Relaxed structures from a DFT study of Ge in place of Ga at the 180° domain wall on (21-30) in wurtzite GaN

They can include metastable forms and reference structures, such as a clean host or a free molecule. Learned potentials proposed many of the starting structures, and made any amorphous part.

The defect with the wall at one place (Ga107GeN108, charge +1), relaxed in r2SCAN+rVV10:
216
Lattice="10.3488 0 0 0 8.4054 0 -0.0001 2.9988 28.1843" pbc="T T T"
N 2.781 0.242 0.39
N 7.956 0.243 0.39
Ga 4.756 0.259 0.396
Ga 9.931 0.259 0.397
N 0.193 2.03 0.743
Ga 2.169 2.012 0.742
N 5.368 2.03 0.742
Ga 7.344 2.012 0.742
N 2.776 5.655 1.442
Ga 4.756 5.66 1.45
N 7.951 5.655 1.442
Ga 9.931 5.66 1.451
Ga 2.148 7.442 1.746
Ga 7.323 7.441 1.745
N 0.209 7.451 1.761
N 5.383 7.451 1.76
Ga 4.734 2.648 2.446
Ga 9.908 2.648 2.447
N 2.792 2.65 2.456
N 7.967 2.65 2.456
N 0.205 4.441 2.808
Ga 2.149 4.446 2.792
N 5.38 4.441 2.805
Ga 7.324 4.446 2.792
N 2.788 8.051 3.49
Ga 4.735 8.054 3.491
N 7.962 8.051 3.49
Ga 9.909 8.054 3.493
N 0.201 1.448 3.843
Ga 2.149 1.443 3.836
N 5.375 1.447 3.84
Ga 7.324 1.443 3.835
N 2.788 5.045 4.536
Ga 4.736 5.046 4.532
N 7.963 5.045 4.536
Ga 9.91 5.046 4.536
N 0.201 6.848 4.88
Ga 2.151 6.848 4.868
N 5.376 6.848 4.876
Ga 7.325 6.848 4.867
N 2.788 2.046 5.575
Ga 4.737 2.045 5.566
N 7.963 2.046 5.574
Ga 9.911 2.046 5.569
N 0.201 3.846 5.932
Ga 2.15 3.846 5.914
N 5.375 3.846 5.923
Ga 7.325 3.846 5.913
N 2.788 7.448 6.612
Ga 4.737 7.447 6.603
N 7.963 7.448 6.611
Ga 9.911 7.448 6.605
Ga 7.323 0.842 6.949
N 0.201 0.844 6.966
Ga 2.15 0.843 6.95
N 5.375 0.843 6.96
Ga 4.737 4.446 7.648
N 2.786 4.446 7.66
N 7.963 4.445 7.659
Ga 9.912 4.447 7.657
Ga 2.147 6.249 7.984
N 5.374 6.248 7.998
Ga 7.321 6.248 7.984
N 0.2 6.252 8.006
N 2.786 1.441 8.695
Ga 4.736 1.444 8.681
N 7.96 1.44 8.694
Ga 9.906 1.446 8.685
Ga 2.147 3.239 9.025
N 5.371 3.243 9.043
Ga 7.317 3.238 9.023
N 0.198 3.241 9.065
Ga 4.736 6.847 9.725
N 2.791 6.854 9.73
N 7.966 6.853 9.729
Ga 9.907 6.854 9.729
Ga 2.147 8.646 10.072
N 5.376 8.643 10.076
Ga 7.317 8.644 10.071
N 0.204 8.656 10.093
N 2.791 3.844 10.778
N 7.965 3.84 10.774
Ga 4.736 3.852 10.771
Ga 9.893 3.867 10.774
N 0.188 5.639 11.092
Ga 2.171 5.637 11.069
N 5.36 5.638 11.089
Ga 7.337 5.634 11.068
N 2.773 9.263 11.796
Ga 4.758 9.274 11.779
N 7.952 9.262 11.792
Ga 9.916 9.266 11.791
Ga 2.189 2.625 12.114
N 5.354 2.643 12.14
Ga 7.327 2.624 12.118
N 0.179 2.661 12.202
N 2.229 6.244 12.926
N 7.413 6.238 12.923
Ga 0.263 6.264 12.913
Ga 5.429 6.255 12.923
Ga 2.852 8.013 13.278
N 4.824 8.028 13.273
Ga 8.004 8.012 13.276
N 9.987 8.019 13.283
N 7.414 3.248 13.961
Ge 0.279 3.256 13.979
N 2.175 3.26 13.99
Ga 5.434 3.254 13.978
N 4.799 5.039 14.288
Ga 8.022 5.03 14.276
N 10 4.985 14.278
Ga 2.87 5.061 14.291
Ga 0.292 8.637 14.974
Ga 5.454 8.65 14.981
N 2.225 8.655 14.986
N 7.402 8.658 14.986
N 4.803 2.042 15.327
Ga 8.02 2.049 15.321
N 10.004 2.079 15.283
Ga 2.871 2.034 15.351
N 2.228 5.65 16.022
Ga 5.458 5.649 16.029
N 7.411 5.646 16.01
Ga 0.29 5.655 16.05
Ga 2.873 7.449 16.383
N 4.819 7.449 16.366
Ga 8.035 7.448 16.376
N 9.988 7.454 16.355
N 2.228 2.647 17.065
Ga 5.456 2.644 17.073
N 7.41 2.642 17.054
Ga 0.29 2.659 17.088
Ga 2.873 4.449 17.419
N 4.82 4.446 17.404
Ga 8.035 4.448 17.413
N 9.988 4.45 17.403
Ga 0.282 8.047 18.109
N 2.228 8.049 18.101
Ga 5.454 8.047 18.111
N 7.403 8.046 18.099
N 4.817 9.849 18.445
N 9.988 9.85 18.43
Ga 2.869 9.848 18.463
Ga 8.036 9.847 18.455
N 2.228 5.046 19.139
N 7.402 5.045 19.137
Ga 0.28 5.049 19.155
Ga 5.453 5.047 19.151
Ga 2.867 6.847 19.499
N 4.815 6.847 19.487
Ga 8.038 6.846 19.497
N 9.988 6.849 19.483
Ga 0.277 10.449 20.188
N 2.225 10.449 20.181
Ga 5.452 10.449 20.192
N 7.402 10.448 20.178
Ga 2.865 3.845 20.536
N 4.814 3.845 20.525
Ga 8.038 3.844 20.534
N 9.988 3.844 20.522
Ga 0.277 7.448 21.229
N 2.226 7.447 21.221
Ga 5.451 7.447 21.23
N 7.4 7.447 21.22
Ga 2.864 9.248 21.578
N 4.813 9.248 21.568
Ga 8.037 9.247 21.576
N 9.987 9.249 21.563
Ga 0.276 4.444 22.268
N 2.225 4.445 22.259
Ga 5.451 4.444 22.268
N 7.4 4.445 22.258
Ga 2.864 6.245 22.615
N 4.812 6.245 22.607
Ga 8.038 6.245 22.614
N 9.987 6.245 22.605
Ga 0.275 9.848 23.309
N 2.225 9.848 23.303
Ga 5.449 9.848 23.311
N 7.4 9.848 23.302
Ga 2.865 3.244 23.649
N 4.813 3.245 23.646
Ga 8.039 3.244 23.648
N 9.987 3.245 23.645
Ga 0.277 6.847 24.344
N 2.225 6.843 24.341
Ga 5.451 6.847 24.345
N 7.4 6.843 24.34
Ga 2.866 8.642 24.689
N 4.813 8.645 24.691
Ga 8.04 8.642 24.689
N 9.988 8.645 24.689
Ga 0.277 3.844 25.389
N 2.22 3.849 25.376
Ga 5.452 3.844 25.389
N 7.395 3.849 25.376
Ga 2.867 5.642 25.735
N 4.809 5.641 25.726
Ga 8.041 5.642 25.734
N 9.983 5.641 25.725
N 2.217 9.245 26.421
N 7.392 9.245 26.421
Ga 0.278 9.254 26.434
Ga 5.453 9.254 26.435
Ga 2.844 11.035 26.731
N 4.824 11.04 26.739
Ga 8.019 11.036 26.731
N 9.999 11.04 26.739
Ga 0.257 6.278 27.439
N 2.233 6.26 27.439
Ga 5.431 6.278 27.439
N 7.408 6.261 27.439
Ga 2.844 8.031 27.785
N 4.819 8.048 27.791
Ga 8.019 8.031 27.785
N 9.994 8.048 27.792

The defect with the wall at one place (Ga107GeN108, charge +1), relaxed in r2SCAN+rVV10:
216
Lattice="10.3488 0 0 0 8.4054 0 -0.0001 2.9988 28.1843" pbc="T T T"
N 2.781 0.242 0.39
N 7.956 0.242 0.39
Ga 4.756 0.259 0.396
Ga 9.931 0.259 0.397
N 0.193 2.03 0.743
Ga 2.169 2.012 0.743
N 5.368 2.03 0.742
Ga 7.344 2.012 0.743
N 2.777 5.655 1.442
Ga 4.756 5.66 1.45
N 7.952 5.655 1.442
Ga 9.931 5.66 1.451
Ga 2.148 7.442 1.746
Ga 7.323 7.441 1.746
N 0.209 7.451 1.762
N 5.384 7.45 1.76
Ga 4.734 2.648 2.446
Ga 9.909 2.648 2.448
N 2.792 2.649 2.457
N 7.967 2.649 2.456
N 0.206 4.441 2.807
Ga 2.149 4.446 2.792
N 5.381 4.441 2.804
Ga 7.324 4.446 2.792
N 2.788 8.05 3.491
Ga 4.735 8.054 3.492
N 7.962 8.05 3.491
Ga 9.909 8.054 3.493
N 0.201 1.447 3.844
Ga 2.15 1.443 3.837
N 5.376 1.447 3.841
Ga 7.324 1.443 3.836
N 2.788 5.045 4.536
Ga 4.736 5.046 4.532
N 7.963 5.045 4.535
Ga 9.91 5.046 4.535
N 0.202 6.848 4.881
Ga 2.152 6.848 4.87
N 5.376 6.848 4.878
Ga 7.326 6.848 4.87
N 2.789 2.045 5.576
Ga 4.738 2.045 5.567
N 7.963 2.045 5.576
Ga 9.912 2.045 5.57
N 0.202 3.846 5.93
Ga 2.151 3.846 5.912
N 5.376 3.845 5.921
Ga 7.325 3.846 5.912
N 2.789 7.448 6.614
Ga 4.738 7.448 6.604
N 7.963 7.447 6.614
Ga 9.912 7.449 6.606
N 0.201 0.844 6.968
Ga 2.151 0.843 6.952
N 5.375 0.843 6.962
Ga 7.324 0.843 6.951
Ga 4.738 4.446 7.644
N 2.787 4.446 7.657
N 7.964 4.446 7.656
Ga 9.912 4.447 7.653
N 0.202 6.25 8.007
Ga 2.151 6.248 7.99
N 5.376 6.246 8
Ga 7.325 6.247 7.99
N 2.787 1.444 8.698
Ga 4.739 1.442 8.687
N 7.961 1.443 8.697
Ga 9.909 1.444 8.69
Ga 2.149 3.244 9.024
N 5.373 3.245 9.04
Ga 7.32 3.244 9.023
N 0.201 3.243 9.061
N 2.787 6.846 9.735
Ga 4.738 6.848 9.721
N 7.963 6.844 9.737
Ga 9.909 6.856 9.723
Ga 2.149 8.643 10.066
N 5.372 8.646 10.083
Ga 7.318 8.642 10.064
N 0.2 8.66 10.1
Ga 4.739 3.845 10.765
N 7.964 3.848 10.771
N 2.789 3.851 10.774
Ga 9.897 3.858 10.768
N 0.206 5.64 11.117
Ga 2.149 5.647 11.113
N 5.379 5.64 11.117
Ga 7.319 5.644 11.115
N 2.792 9.247 11.817
Ga 4.739 9.248 11.815
N 7.967 9.246 11.813
Ga 9.896 9.239 11.828
Ga 2.192 2.627 12.102
N 5.351 2.634 12.13
Ga 7.327 2.626 12.104
N 0.176 2.653 12.193
N 2.776 6.258 12.83
Ga 4.755 6.276 12.82
N 7.965 6.258 12.836
Ga 9.927 6.277 12.807
N 0.194 8.038 13.185
Ga 2.175 8.03 13.172
N 5.369 8.043 13.181
Ga 7.341 8.032 13.172
N 7.409 3.241 13.95
Ge 0.279 3.259 13.967
N 2.171 3.251 13.98
Ga 5.433 3.256 13.964
Ga 2.85 5.034 14.327
N 4.813 5.021 14.312
Ga 7.993 5.01 14.308
N 10.014 4.97 14.299
Ga 0.266 8.651 15.019
N 2.236 8.659 15.012
Ga 5.432 8.659 15.022
N 7.42 8.662 15.008
Ga 2.872 2.027 15.345
N 4.8 2.049 15.323
Ga 8.021 2.044 15.314
N 10 2.085 15.279
Ga 5.455 5.647 16.023
N 7.403 5.65 16.015
Ga 0.286 5.651 16.04
N 2.219 5.653 16.027
N 4.812 7.441 16.37
N 9.98 7.444 16.358
Ga 2.87 7.451 16.376
Ga 8.032 7.45 16.37
N 7.409 2.646 17.049
N 2.228 2.65 17.06
Ga 5.456 2.65 17.072
Ga 0.289 2.664 17.087
Ga 2.872 4.448 17.424
N 4.818 4.449 17.407
Ga 8.035 4.447 17.418
N 9.986 4.453 17.404
Ga 0.282 8.045 18.112
N 2.227 8.047 18.1
Ga 5.454 8.046 18.115
N 7.402 8.045 18.099
N 4.815 9.85 18.441
N 9.986 9.849 18.425
Ga 2.866 9.848 18.458
Ga 8.033 9.847 18.45
N 2.226 5.048 19.14
N 7.401 5.047 19.138
Ga 0.278 5.05 19.155
Ga 5.452 5.047 19.152
Ga 2.865 6.848 19.499
N 4.813 6.847 19.488
Ga 8.037 6.848 19.497
N 9.987 6.849 19.484
Ga 0.276 10.449 20.185
N 2.224 10.449 20.178
Ga 5.451 10.449 20.189
N 7.401 10.448 20.175
Ga 2.864 3.844 20.536
N 4.812 3.844 20.525
Ga 8.037 3.844 20.534
N 9.986 3.843 20.522
Ga 0.276 7.448 21.23
N 2.224 7.447 21.221
Ga 5.45 7.448 21.231
N 7.399 7.447 21.22
Ga 2.863 9.248 21.576
N 4.812 9.249 21.566
Ga 8.036 9.248 21.573
N 9.986 9.249 21.561
Ga 0.275 4.444 22.267
N 2.224 4.445 22.259
Ga 5.45 4.444 22.268
N 7.399 4.444 22.257
Ga 2.863 6.245 22.614
N 4.812 6.245 22.607
Ga 8.037 6.245 22.614
N 9.986 6.245 22.605
Ga 0.274 9.848 23.308
N 2.224 9.848 23.302
Ga 5.449 9.848 23.31
N 7.399 9.848 23.301
Ga 2.865 3.244 23.649
N 4.812 3.245 23.646
Ga 8.039 3.244 23.648
N 9.986 3.245 23.645
Ga 0.276 6.847 24.344
N 2.224 6.843 24.341
Ga 5.451 6.847 24.345
N 7.399 6.843 24.34
Ga 2.865 8.642 24.688
N 4.813 8.646 24.69
Ga 8.04 8.642 24.688
N 9.987 8.646 24.688
Ga 0.277 3.844 25.389
N 2.22 3.849 25.376
Ga 5.451 3.844 25.389
N 7.395 3.849 25.376
Ga 2.866 5.642 25.735
N 4.808 5.641 25.726
Ga 8.041 5.642 25.734
N 9.983 5.641 25.725
N 2.217 9.245 26.42
N 7.392 9.245 26.42
Ga 0.278 9.254 26.434
Ga 5.453 9.254 26.434
Ga 2.844 11.035 26.731
N 4.824 11.04 26.74
Ga 8.019 11.036 26.731
N 9.998 11.04 26.739
Ga 0.257 6.278 27.439
N 2.233 6.26 27.44
Ga 5.431 6.278 27.439
N 7.408 6.26 27.439
Ga 2.844 8.031 27.784
N 4.819 8.048 27.791
Ga 8.019 8.031 27.784
N 9.994 8.048 27.791

The defect with the wall at one place (Ga107GeN108, charge +1), relaxed in r2SCAN+rVV10:
216
Lattice="10.3488 0 0 0 8.4054 0 -0.0001 2.9988 28.1843" pbc="T T T"
N 2.783 0.242 0.393
N 7.958 0.242 0.393
Ga 4.759 0.259 0.399
Ga 9.933 0.259 0.399
N 0.196 2.03 0.744
Ga 2.172 2.012 0.744
N 5.37 2.03 0.744
Ga 7.346 2.012 0.744
N 2.779 5.655 1.444
N 7.954 5.655 1.444
Ga 4.759 5.66 1.452
Ga 9.934 5.66 1.453
Ga 2.151 7.441 1.748
Ga 7.325 7.441 1.748
N 0.211 7.45 1.763
N 5.386 7.45 1.763
Ga 4.737 2.648 2.448
Ga 9.911 2.648 2.449
N 2.795 2.649 2.458
N 7.969 2.65 2.458
N 0.208 4.441 2.809
Ga 2.152 4.446 2.794
N 5.383 4.441 2.807
Ga 7.326 4.446 2.793
N 2.79 8.05 3.493
Ga 4.737 8.054 3.494
N 7.965 8.05 3.493
Ga 9.912 8.054 3.495
N 0.204 1.447 3.844
Ga 2.152 1.443 3.838
N 5.378 1.447 3.842
Ga 7.327 1.443 3.837
N 2.791 5.044 4.538
Ga 4.738 5.046 4.535
N 7.966 5.045 4.537
Ga 9.913 5.046 4.537
N 0.204 6.848 4.882
Ga 2.155 6.847 4.872
N 5.379 6.847 4.881
Ga 7.329 6.847 4.871
N 2.791 2.045 5.577
Ga 4.74 2.045 5.569
N 7.966 2.046 5.576
Ga 9.914 2.045 5.57
N 0.204 3.845 5.931
Ga 2.154 3.846 5.917
N 5.378 3.845 5.926
Ga 7.328 3.846 5.915
N 2.791 7.447 6.617
Ga 4.74 7.447 6.607
N 7.966 7.447 6.615
Ga 9.914 7.448 6.608
N 0.204 0.844 6.966
Ga 2.153 0.842 6.952
N 5.378 0.843 6.962
Ga 7.326 0.843 6.95
Ga 4.739 4.447 7.649
N 2.789 4.445 7.662
N 7.966 4.446 7.659
Ga 9.915 4.447 7.653
N 0.204 6.249 8.009
Ga 2.154 6.247 7.994
N 5.378 6.247 8.005
Ga 7.326 6.248 7.991
N 2.79 1.442 8.695
Ga 4.739 1.442 8.685
N 7.964 1.444 8.695
Ga 9.911 1.443 8.687
Ga 2.155 3.241 9.034
N 5.375 3.243 9.046
Ga 7.323 3.244 9.027
N 0.204 3.24 9.059
N 2.788 6.847 9.741
Ga 4.739 6.847 9.729
N 7.965 6.849 9.739
Ga 9.915 6.852 9.729
Ga 2.153 8.649 10.068
N 5.375 8.65 10.084
Ga 7.32 8.648 10.063
N 0.203 8.66 10.094
N 2.783 3.836 10.784
Ga 4.737 3.844 10.767
N 7.964 3.845 10.774
Ga 9.904 3.861 10.758
N 0.204 5.644 11.126
Ga 2.153 5.64 11.11
N 5.372 5.642 11.124
Ga 7.315 5.645 11.104
Ga 4.74 9.245 11.814
Ga 9.905 9.226 11.819
N 2.79 9.257 11.814
N 7.97 9.255 11.811
Ga 7.319 2.638 12.135
Ga 2.167 2.642 12.172
N 5.389 2.639 12.167
N 0.186 2.655 12.224
N 7.975 6.246 12.848
Ga 9.906 6.252 12.844
N 2.793 6.237 12.859
Ga 4.739 6.247 12.86
N 0.197 8.025 13.176
Ga 2.184 8.032 13.161
N 5.362 8.034 13.173
Ga 7.338 8.036 13.154
N 2.782 3.253 13.88
Ga 4.759 3.272 13.871
N 8.019 3.274 13.856
Ge 9.913 3.276 13.872
N 0.178 4.985 14.211
Ga 2.197 5.024 14.221
N 5.381 5.037 14.22
Ga 7.343 5.055 14.213
N 2.238 8.65 15.003
Ga 0.274 8.658 15.004
Ga 5.433 8.656 15.013
N 7.417 8.65 14.997
N 10.01 2.068 15.306
Ga 2.864 2.005 15.37
N 4.838 2.026 15.356
Ga 7.998 2.004 15.372
N 2.229 5.656 16.044
N 7.422 5.656 16.049
Ga 0.264 5.663 16.083
Ga 5.439 5.656 16.072
Ga 2.872 7.442 16.368
N 4.809 7.445 16.37
Ga 8.041 7.443 16.368
N 9.983 7.458 16.357
N 2.228 2.65 17.064
Ga 5.455 2.647 17.073
Ga 0.296 2.664 17.076
N 7.403 2.654 17.063
Ga 2.869 4.448 17.415
N 4.811 4.441 17.413
N 9.984 4.444 17.412
Ga 8.039 4.452 17.419
N 2.231 8.048 18.097
Ga 0.287 8.053 18.114
Ga 5.456 8.052 18.117
N 7.405 8.051 18.097
N 9.99 9.855 18.427
Ga 2.87 9.846 18.463
Ga 8.04 9.847 18.462
N 4.818 9.851 18.45
N 2.228 5.046 19.14
N 7.402 5.046 19.143
Ga 5.454 5.047 19.159
Ga 0.283 5.05 19.162
Ga 2.866 6.848 19.496
N 4.816 6.848 19.488
Ga 8.038 6.849 19.496
N 9.989 6.851 19.482
N 2.226 10.449 20.18
Ga 5.453 10.45 20.195
Ga 0.279 10.451 20.187
N 7.403 10.451 20.18
Ga 2.866 3.845 20.537
N 4.814 3.845 20.529
Ga 8.039 3.846 20.538
N 9.988 3.845 20.525
Ga 0.279 7.449 21.23
N 2.227 7.447 21.22
Ga 5.452 7.448 21.232
N 7.402 7.448 21.22
Ga 2.865 9.248 21.578
N 4.814 9.249 21.57
Ga 8.039 9.248 21.578
N 9.989 9.25 21.563
Ga 0.278 4.445 22.27
N 2.227 4.445 22.261
Ga 5.452 4.445 22.272
N 7.401 4.446 22.262
Ga 2.865 6.246 22.615
N 4.814 6.246 22.609
Ga 8.039 6.246 22.615
N 9.988 6.246 22.606
Ga 0.276 9.849 23.31
N 2.226 9.848 23.304
Ga 5.451 9.848 23.314
N 7.401 9.848 23.304
N 4.814 3.245 23.649
N 9.989 3.245 23.648
Ga 2.867 3.244 23.651
Ga 8.041 3.245 23.651
Ga 0.279 6.848 24.345
N 2.227 6.843 24.342
Ga 5.453 6.848 24.347
N 7.402 6.844 24.342
Ga 2.868 8.642 24.691
N 4.815 8.646 24.693
Ga 8.042 8.642 24.69
N 9.989 8.646 24.69
Ga 0.279 3.844 25.391
N 2.222 3.849 25.378
Ga 5.453 3.845 25.392
N 7.397 3.85 25.379
Ga 2.869 5.642 25.736
N 4.811 5.641 25.727
Ga 8.043 5.642 25.736
N 9.985 5.641 25.726
N 2.219 9.245 26.423
N 7.394 9.245 26.423
Ga 0.28 9.254 26.436
Ga 5.455 9.254 26.437
Ga 2.846 11.036 26.733
N 4.826 11.04 26.742
Ga 8.021 11.036 26.733
N 10.001 11.04 26.742
Ga 0.259 6.278 27.44
N 2.235 6.261 27.441
Ga 5.434 6.278 27.441
N 7.41 6.261 27.441
Ga 2.847 8.031 27.786
N 4.822 8.048 27.793
Ga 8.021 8.031 27.786
N 9.997 8.048 27.793

The defect with the wall at one place (Ga107GeN108, charge +1), relaxed in r2SCAN+rVV10:
216
Lattice="10.3488 0 0 0 8.4054 0 -0.0001 2.9988 28.1843" pbc="T T T"
N 2.783 0.242 0.392
N 7.958 0.243 0.392
Ga 4.758 0.259 0.398
Ga 9.933 0.259 0.399
N 0.195 2.03 0.745
Ga 2.171 2.012 0.744
N 5.37 2.03 0.744
Ga 7.346 2.012 0.745
N 2.779 5.655 1.444
N 7.954 5.655 1.444
Ga 4.759 5.66 1.452
Ga 9.933 5.66 1.453
Ga 2.15 7.441 1.748
Ga 7.325 7.442 1.748
N 0.211 7.451 1.763
N 5.386 7.451 1.762
Ga 4.736 2.648 2.448
Ga 9.911 2.648 2.449
N 2.794 2.65 2.458
N 7.969 2.65 2.458
N 0.208 4.441 2.809
Ga 2.152 4.446 2.794
N 5.383 4.441 2.807
Ga 7.326 4.446 2.794
N 2.79 8.05 3.493
Ga 4.737 8.054 3.494
N 7.965 8.051 3.493
Ga 9.912 8.054 3.495
N 0.204 1.448 3.845
Ga 2.152 1.443 3.838
N 5.378 1.447 3.843
Ga 7.327 1.443 3.838
N 2.791 5.045 4.538
Ga 4.738 5.046 4.535
N 7.966 5.045 4.538
Ga 9.913 5.046 4.537
N 0.204 6.848 4.882
Ga 2.155 6.848 4.871
N 5.379 6.848 4.88
Ga 7.329 6.848 4.871
N 2.791 2.046 5.577
Ga 4.74 2.045 5.569
N 7.966 2.046 5.577
Ga 9.915 2.045 5.571
N 0.205 3.846 5.931
Ga 2.154 3.846 5.916
N 5.379 3.846 5.926
Ga 7.328 3.846 5.916
N 2.791 7.448 6.615
Ga 4.741 7.449 6.606
N 7.966 7.448 6.615
Ga 9.915 7.449 6.607
N 0.204 0.844 6.967
Ga 2.154 0.843 6.953
N 5.378 0.844 6.963
Ga 7.327 0.843 6.952
Ga 4.74 4.447 7.649
N 2.79 4.446 7.661
N 7.967 4.446 7.661
Ga 9.915 4.447 7.654
N 0.204 6.25 8.006
Ga 2.154 6.248 7.991
N 5.378 6.248 8.002
Ga 7.327 6.248 7.99
N 2.791 1.444 8.697
Ga 4.74 1.444 8.686
N 7.964 1.444 8.698
Ga 9.912 1.444 8.687
Ga 2.156 3.243 9.034
N 5.376 3.245 9.047
Ga 7.323 3.244 9.03
N 0.205 3.242 9.06
N 2.789 6.848 9.737
Ga 4.739 6.848 9.724
N 7.966 6.848 9.736
Ga 9.914 6.853 9.725
Ga 2.156 8.649 10.072
N 5.376 8.649 10.084
Ga 7.323 8.647 10.069
N 0.204 8.658 10.094
N 2.785 3.841 10.784
Ga 4.742 3.845 10.771
N 7.965 3.846 10.781
Ga 9.906 3.86 10.763
N 0.205 5.648 11.122
Ga 2.155 5.648 11.108
N 5.373 5.647 11.12
Ga 7.318 5.65 11.106
Ga 4.74 9.248 11.807
N 7.965 9.245 11.818
Ga 9.905 9.228 11.812
N 2.784 9.25 11.818
Ga 7.323 2.633 12.134
Ga 2.17 2.641 12.16
N 5.386 2.643 12.168
N 0.182 2.659 12.224
Ga 9.907 6.245 12.838
N 7.972 6.252 12.848
N 2.792 6.249 12.853
Ga 4.742 6.243 12.853
N 0.212 8.029 13.202
Ga 2.158 8.044 13.203
N 5.377 8.041 13.198
Ga 7.316 8.045 13.202
N 2.805 3.243 13.895
Ga 4.748 3.249 13.902
N 8.035 3.245 13.895
Ge 9.913 3.251 13.901
N 0.176 4.978 14.2
Ga 2.201 5.032 14.206
N 5.38 5.031 14.208
Ga 7.348 5.052 14.205
N 2.775 8.668 14.913
Ga 4.761 8.679 14.91
N 7.963 8.665 14.905
Ga 9.929 8.671 14.898
N 0.18 2.086 15.213
Ga 2.198 2.035 15.26
N 5.383 2.046 15.255
Ga 7.347 2.018 15.273
N 2.226 5.645 16.032
N 7.417 5.647 16.042
Ga 0.265 5.661 16.069
Ga 5.438 5.66 16.056
Ga 2.849 7.416 16.404
N 4.822 7.43 16.39
Ga 8.022 7.418 16.405
N 10.006 7.437 16.381
N 2.228 2.649 17.084
Ga 0.262 2.672 17.121
Ga 5.437 2.659 17.112
N 7.419 2.656 17.092
Ga 2.866 4.439 17.407
N 4.803 4.447 17.407
Ga 8.037 4.443 17.415
N 9.978 4.452 17.409
Ga 0.285 8.05 18.109
N 2.224 8.05 18.104
Ga 5.454 8.05 18.108
N 7.398 8.053 18.103
N 4.808 9.844 18.45
N 9.984 9.844 18.439
Ga 2.866 9.845 18.455
Ga 8.039 9.849 18.457
N 2.227 5.046 19.134
N 7.4 5.049 19.14
Ga 0.281 5.055 19.162
Ga 5.452 5.051 19.157
Ga 2.867 6.845 19.501
Ga 8.037 6.847 19.502
N 4.814 6.85 19.489
N 9.987 6.852 19.486
Ga 0.279 10.449 20.195
N 2.225 10.447 20.179
Ga 5.452 10.448 20.197
N 7.401 10.447 20.182
Ga 2.863 3.844 20.532
N 4.812 3.844 20.525
Ga 8.035 3.845 20.535
N 9.986 3.844 20.523
Ga 0.277 7.448 21.232
N 2.225 7.447 21.221
Ga 5.451 7.448 21.233
N 7.4 7.448 21.223
Ga 2.863 9.248 21.577
N 4.812 9.248 21.57
Ga 8.037 9.249 21.579
N 9.987 9.249 21.567
Ga 0.276 4.444 22.269
N 2.225 4.444 22.258
Ga 5.45 4.444 22.27
N 7.399 4.445 22.26
Ga 2.864 6.245 22.616
N 4.812 6.245 22.609
Ga 8.037 6.245 22.616
N 9.987 6.245 22.607
Ga 0.275 9.848 23.313
N 2.225 9.848 23.304
Ga 5.449 9.848 23.314
N 7.399 9.848 23.306
Ga 2.865 3.244 23.649
N 4.813 3.245 23.648
N 9.987 3.245 23.647
Ga 8.039 3.244 23.65
Ga 0.277 6.847 24.346
N 2.225 6.843 24.342
Ga 5.452 6.847 24.347
N 7.4 6.843 24.343
Ga 2.866 8.642 24.691
N 4.814 8.645 24.693
Ga 8.041 8.642 24.691
N 9.988 8.645 24.692
Ga 0.278 3.844 25.391
N 2.221 3.849 25.377
Ga 5.452 3.844 25.391
N 7.396 3.849 25.379
Ga 2.868 5.642 25.736
N 4.809 5.641 25.728
Ga 8.042 5.642 25.737
N 9.984 5.641 25.727
N 2.218 9.245 26.423
N 7.393 9.245 26.424
Ga 0.279 9.254 26.437
Ga 5.454 9.254 26.437
Ga 2.845 11.035 26.732
N 4.825 11.04 26.741
Ga 8.02 11.036 26.733
N 10 11.04 26.741
Ga 0.259 6.278 27.441
N 2.235 6.26 27.441
Ga 5.433 6.278 27.441
N 7.409 6.261 27.442
Ga 2.846 8.031 27.786
N 4.821 8.048 27.793
Ga 8.021 8.031 27.787
N 9.996 8.048 27.794
